With HSE06, we obtain for a neutral Te vacancy in CuMgInTe3 in Cm a vacancy-induced Δμ_tot of 0.00 μ_B.

Calculations on a neutral aluminum monovacancy (V_Al) in Sr6La2Al5Ta3O24 in R-3m, rhombohedral with r2SCAN yield a vacancy-induced Δμ_tot of 1 μ_B.

Calculations on a neutral manganese monovacancy (V_Mn) in manganese orthotellurate in R-3, rhombohedral with r2SCAN+U yield a vacancy-induced Δμ_tot of 3 μ_B.

With r2SCAN, we obtain for a neutral nitrogen monovacancy (V_N) in TiNb2N (titanium niobium nitride) in P4/nmm, tetragonal a vacancy-induced Δμ_tot of 0.00 μ_B.

Calculations on a neutral tellurium monovacancy (V_Te) in Hg2Cd2ZnTe5 (mercury cadmium zinc telluride) in C2, monoclinic with r2SCAN yield a vacancy-induced Δμ_tot of 0.00 μ_B.

With r2SCAN, we obtain for a neutral oxygen monovacancy (V_O) in CaLa4Si3O13 in P6_3, hexagonal a vacancy-induced Δμ_tot of 0.00 μ_B.

Calculations on a neutral Y vacancy in Y12Co5Ga in Immm with r2SCAN yield a vacancy-induced Δμ_tot of 0.51 μ_B.

With HSE06, we obtain for a neutral oxygen monovacancy (V_O) in magnesium gallate in P4_122, tetragonal a vacancy-induced Δμ_tot of 0.00 μ_B.

With r2SCAN, we obtain for a neutral oxygen monovacancy (V_O) in ScCrTeO6 in P-31c, trigonal a vacancy-induced Δμ_tot of 0.00 μ_B.

With r2SCAN, we obtain for a neutral nitrogen monovacancy (V_N) in Nb5N6 (niobium nitride) in P6_3/mcm, hexagonal a vacancy-induced Δμ_tot of 0.00 μ_B.

With r2SCAN, we obtain for a neutral N vacancy in CoHf2N2 in I4/mmm a vacancy-induced Δμ_tot of 0.92 μ_B.

With r2SCAN, we obtain for a neutral oxygen monovacancy (V_O) in Ga4Al2O9 (gallium aluminum oxide) in P-3c1, trigonal a vacancy-induced Δμ_tot of 0.00 μ_B.

Calculations on a neutral oxygen monovacancy (V_O) in Mg3IrO6 (magnesium iridium oxide) in R-3, rhombohedral with r2SCAN yield a vacancy-induced Δμ_tot of 0.00 μ_B.

With r2SCAN+rVV10, we obtain for a neutral Se vacancy in PbGe3Se4 in Pm a vacancy-induced Δμ_tot of 0.00 μ_B.

With r2SCAN, we obtain for a neutral selenium monovacancy (V_Se) in LiZn2AlSe4 (lithium zinc aluminum selenide) in I-42m, tetragonal a vacancy-induced Δμ_tot of 0.00 μ_B.

Calculations on a neutral zirconium monovacancy (V_Zr) in Zr3SnO8 (zirconium tin oxide) in P2, monoclinic with r2SCAN yield a vacancy-induced Δμ_tot of 2 μ_B.